Computed values

CaF2 (space group Fm-3m), (111) surface, 12.6 Å film by DFT-r2SCAN -> surface energy σ 0.49 J m⁻² [experiment: surface energy 0.45 J/m² (single crystal, (111) face, low temperature, cleavage)]
Cr3AlO4Cl4 (space group Amm2), sheet, 1 layer by rev-vdW-DF2 -> maximum local spin moment 2.826 μ_B
Mo4Se7Te (space group Pm), neutral Se vacancy (site 5 of 7), 24-atom cell by r2SCAN+rVV10 -> calculated largest eigenvalue gap in the neighborhood of the Fermi level 0.255 eV, calculated energy gap between occupied and unoccupied states 0.255 eV
cubic SrHfO3 (space group Pm-3m), neutral O interstitial, 40-atom cell by DFT-r2SCAN -> cell spin magnetic moment 2 μ_B, maximum local spin moment 0.942 μ_B
monoclinic Ni4MoV (space group C2/m, no. 12) by DFT-PBE -> heat of formation -0.17 eV per atom
tetragonal Al6Ni5Rh (space group P4/mmm, no. 123), substitutional silicon impurity at the aluminum site (SiAl) (site 1 of 3), 8.33% Si by DFT (LDA) -> N(E) within ~0.4 eV of E_F 0.380 states/eV per atom
monoclinic In4AgCu3S8 (space group C2, no. 5) by DFT-PBEsol -> average nearest-neighbor distance around Ag (CN = 4) 2.489 Å, average nearest-neighbor distance around Cu (CN = 4) 2.284 Å
rhombohedral AlInNSb (space group R3m, no. 160), substitutional carbon impurity at the nitrogen site (CN), 1 in 7 by MACE-MPA-0 (machine-learned potential) -> substitutional energy 1.77 eV
alpha-tin(II) selenide (space group Pnma, no. 62), free-standing 2D crystal, 1 layer by rev-vdW-DF2 (remark: doubtful) -> energy of cleavage 0.48 J m⁻²
tetragonal titanium(II) hydride, (101) facet, 12.7 Å film by DFT-PBE -> surface energy σ 1.28 J m⁻²
trigonal Al2Co (space group P-3m1, no. 164), neutral cobalt-on-aluminum antisite (CoAl), 27-atom cell, Co-rich by PET-OMat-S (machine-learned potential) -> defect formation enthalpy ΔH_f -0.18 eV
orthorhombic ordered Hf0.5Ti0.5GeSi (space group F222, no. 22), (110) facet, 4.4 Å film by DFT-r2SCAN (remark: doubtful: it includes the strain energy of another functional's geometry) -> surface energy σ 1.17 J m⁻²